Calculated properties

According to PBE0-D3(BJ), gaseous Mn(Me-amd)2 (Me-amd: N,N'-dimethylacetamidinato) has a shortest Mn–N bond distance between the central atom and a ligand of 2.104 Å, an upper end of the range of central Mn to ligand N distances of 2.109 Å, an IAO atomic charge at the Mn center of 1.29 e and a Bader charge of the central Mn atom of 1.41 e.